wurtzite GaN [P63mc] / r2SCAN meta-GGA / lowest optical-branch frequency at the BZ center (negative for an imaginary mode) 136.9 1/cm
SnSiO4 [Cmmm], -1.5% biaxial strain in the (001) plane / DFT-LDA / lowest optical-branch frequency at the BZ center (negative for an imaginary mode) 120.3 1/cm
rock salt TiN, +1.5% strain applied along the [001] axis / MEAM (force field) / lowest optical-branch frequency at the BZ center (negative for an imaginary mode) 422.9 1/cm
calcite (CaCO3) / r²SCAN+D3(BJ)-ATM / lowest optical-branch frequency at the BZ center (negative for an imaginary mode) 92.78 1/cm / ε∞ (isotropic average) 2.634 / direction-averaged n(0) 1.623 / birefringence (ne − no) -0.172; vs experiment: electronic permittivity 2.683 (calcite, in the basal plane, extrapolated from visible refractive index, refractive index dispersion), refractive index 1.59 (293 K), size of the birefringence 0.17 (calcite, visible)